Computed values

TaNbCo4 (F-43m), neutral Nb-on-Ta antisite, 24-atom cell, from the pure elements by MACE-MPA-0 (machine-learned potential) => energy of formation 0.22 eV
cubic Ge₅As₃ (Pm-3m, cubic), neutral vacant germanium site (Vac_{Ge}) (next to 6 Ge), in the germanium-rich limit, using a cell of 32 atoms by DFT-PBEsol (remark: doubtful: it includes the strain energy of another functional's geometry) => energy of formation 0.85 eV
Laves phase Bi₂Cs (Fd-3m, cubic), neutral interstitial bismuth (Biᵢ), in the cesium-rich limit, using a cell of 24 atoms by SevenNet-l3i5 (machine-learned potential) (remark: doubtful) => energy of formation 1.44 eV
Ga2Al4PAs5 (P3m1), neutral Al vacancy (site 4 of 4), 36-atom cell, from the pure elements by DFT-PBE (remark: doubtful: it includes the strain energy of another functional's geometry) => energy of formation 3.64 eV
Al2O3 (R3m), neutral O vacancy (site 1 of 3), 35-atom cell, Al-rich by DFT-PBEsol => energy of formation 0.63 eV
tetragonal Cu₂SrSb₂ (P4/nmm, tetragonal), neutral vacant copper site (Vac_{Cu}) (4-fold site), pure-element reservoirs, 30-atom supercell by DFT-r2SCAN (remark: doubtful: it includes the strain energy of another functional's geometry) => energy of formation 0.19 eV
TiNb2Al9 (C2/m), neutral Ti-on-Nb antisite, 24-atom cell, from the pure elements by SevenNet-l3i5 (machine-learned potential) => energy of formation 0.00 eV
orthorhombic ReMo₃Te₈ (Pmm2, orthorhombic), neutral vacant tellurium site (Vac_{Te}) (site 4 of 4), pure-element reservoirs, 24-atom supercell by PET-OMat-S (machine-learned potential) (remark: doubtful: it includes the strain energy of another functional's geometry) => energy of formation 2.66 eV
Nb5Te4 (I4/m), neutral H interstitial, 27-atom cell, Nb-rich by DFT-PBE (remark: doubtful: it includes the strain energy of another functional's geometry) => energy of formation 0.04 eV
cubic Ga₃Ti (Pm-3m, cubic), neutral gallium-on-titanium antisite defect (Ga_{Ti}), in the gallium-rich limit, using a cell of 32 atoms by rVV10 (remark: doubtful: it includes the strain energy of another functional's geometry) => energy of formation 1.09 eV
trigonal Ga₄TeSe₂S (P3m1, trigonal), neutral sulfur-on-gallium antisite defect (S_{Ga}) (site 3 of 4), pure-element reservoirs, 32-atom supercell by PBE+D3 (remark: doubtful: it includes the strain energy of another functional's geometry) => energy of formation 2.12 eV
Si4C3Ge (P-4m2), neutral Si vacancy (next to 4 C), 32-atom cell, from the pure elements by DFT-r2SCAN (remark: doubtful) => energy of formation 3.95 eV
hexagonal CrMoS₄ (P-6m2, hexagonal), neutral vacant sulfur site (Vac_{S}) (next to 3 Cr), pure-element reservoirs, 24-atom supercell by r2SCAN+rVV10 (remark: doubtful: the cell isn't fully relaxed) => energy of formation 1.85 eV
rutile germanium dioxide, neutral vacant germanium site (Vac_{Ge}), in the germanium-rich limit, using a cell of 48 atoms by DFT-PBEsol => energy of formation 11.91 eV
trigonal Al₂In₄P₃Sb₃ (P3m1, trigonal), neutral vacant phosphorus site (Vac_{P}) (site 2 of 3), pure-element reservoirs, 36-atom supercell by SevenNet-0 (machine-learned potential) => energy of formation 1.99 eV
rhombohedral Al₂AsSb (R3m, rhombohedral), neutral lithium in an interstitial position (Liᵢ), pure-element reservoirs, 28-atom supercell by SevenNet-l3i5+D3(BJ) (machine-learned potential) => energy of formation -0.22 eV
tetragonal Al₂InSc₃Sb₆ (P4mm, tetragonal), neutral aluminum-on-indium antisite defect (Al_{In}), pure-element reservoirs, 48-atom supercell by SevenNet-l3i5 (machine-learned potential) => energy of formation -0.14 eV
trigonal Cd₃SSeTe (P3m1, trigonal), neutral interstitial cadmium (Cdᵢ), pure-element reservoirs, 24-atom supercell by PBE+D3 (remark: doubtful: it includes the strain energy of another functional's geometry) => energy of formation 1.73 eV
Pt5InP (P4/mmm), neutral In-on-P antisite, 28-atom cell, from the pure elements by DFT-PBE => energy of formation 1.93 eV
trigonal Co₃Ti₃Ge₂Si (P3, trigonal), neutral vacant cobalt site (Vac_{Co}), pure-element reservoirs, 27-atom supercell by DFT-r2SCAN (remark: doubtful: it includes the strain energy of another functional's geometry) => energy of formation 1.58 eV
C15 Fe₂Zr (Fd-3m, cubic), neutral zirconium-on-iron antisite defect (Zr_{Fe}), in the zirconium-rich limit, using a cell of 24 atoms by rSCAN (remark: doubtful: it includes the strain energy of another functional's geometry) => energy of formation 2.06 eV
rhombohedral AgLaF₄ (R-3m, rhombohedral), neutral vacant silver site (Vac_{Ag}), pure-element reservoirs, 24-atom supercell by SevenNet-l3i5 (machine-learned potential) => energy of formation 0.73 eV
orthorhombic CuMgP (Pnma, orthorhombic), neutral vacant magnesium site (Vac_{Mg}), pure-element reservoirs, 24-atom supercell by DFT-r2SCAN => energy of formation 1.72 eV
rhombohedral AlInO₃ (R3m, rhombohedral), neutral aluminum-on-indium antisite defect (Al_{In}), pure-element reservoirs, 35-atom supercell by DFT-PBE => energy of formation -3.12 eV